DFT results

r2SCAN+rVV10 run on InYSe2 (R-3m) finished: net magnetization = 0.00 μ_B/atom
r2SCAN+rVV10 run on ZrS2 (Fd-3m) finished: net magnetization = 0.00 μ_B/atom
r²SCAN run on MnScInAlO6 (P3m1) (remark: the magnetic order is undecided) finished: net magnetization = 0.00 μ_B/atom
r²SCAN run on AlBiO3 (Pca2_1) finished: net magnetization = 0.00 μ_B/atom
r²SCAN run on Co2MnB2 (Cmmm) (remark: the magnetic order is undecided) finished: net magnetization = 1.21 μ_B/atom
r2SCANh run on Be4ZnMgN4 (P2/m) finished: net magnetization = 0.00 μ_B/atom
r²SCAN run on ilmenite AgSbO3 finished: net magnetization = 0.00 μ_B/atom
r2SCAN+U run on Ru3Cu3CaLiO12 (R-3) finished: net magnetization = 0.30 μ_B/atom
r²SCAN run on Ga2C (R-3m) finished: net magnetization = 0.00 μ_B/atom
r²SCAN run on CuAgY2O4 (P-4m2) finished: net magnetization = 0.00 μ_B/atom
r²SCAN run on Ga3ScO6 (R-3m) finished: net magnetization = 0.00 μ_B/atom
r2SCAN+D4 run on BiSe2 (C2/m) finished: net magnetization = 0.00 μ_B/atom
r²SCAN run on As2O3F4 (C2/c) finished: net magnetization = 0.00 μ_B/atom
r²SCAN run on Ni3Hf2Si4 (Cmce) finished: net magnetization = 0.00 μ_B/atom
r²SCAN run on GaCo4Mn2 (Immm) finished: net magnetization = 1.63 μ_B/atom
r2SCAN+rVV10 run on Ga2Mg2PN5 (Cm) finished: net magnetization = 0.00 μ_B/atom